Computed values

| crystal | system | functional | remark | result |
|---|---|---|---|---|
| (0001) face of wurtzite-structure ZnO after hydroxylation, carrying 5.6 OH bridges per nm² | surface Zn atom (bonded to 3 O; 1.5 Å below the adsorbate-free surface's top heavy atom) beside reacted AlMe3 (split into C2H6Al (on O) and CH3 (on Zn)), coverage = 0.92/nm2 | r2SCAN+rVV10 | the slab has an unscreened polarization field; other products may be lower | shortest Zn–O bond 1.91 Å; distance from Zn to its farthest bonded O neighbor 1.93 Å |
| alpha-quartz germania | hydrogen-hafnium pair (H_i–Hf_Ge), charge 0, spin 1/2, about C1 symmetry, nucleus: Hf with 4 O at 1.91 to 2.02 Å, part of the defect, 3.07 Å from the atom with the most spin | HSE06 hybrid DFT | this charge is never the stable one; the isotropic part lacks core polarization | Hf-177 isotropic HFCC 54.7 MHz; ¹⁷⁷Hf dipolar HFC A_dip (A∥ = A_iso + 2A_dip) 5.56 MHz |